gaseous Mo(SiH2Br)Br3 was studied in PBE0-D3(BJ)//ωB97X-D3(BJ) (remark: the singlet is spin-contaminated, so the true gap may be twice this), where its ΔEST (singlet minus triplet) equals 34.6 kJ mol⁻¹. gaseous Ni(PH2)Cl was studied in r2SCAN-D4//ωB97X-D3(BJ) (remark: the singlet is spin-contaminated, so the true gap may be twice this), where its ΔEST (singlet minus triplet) equals 23.2 kJ mol⁻¹. gaseous Mo(NH2)2Cl2 was studied in PW6B95-D3(BJ)//ωB97X-D3(BJ), where its ΔEST (singlet minus triplet) equals 14.5 kJ mol⁻¹.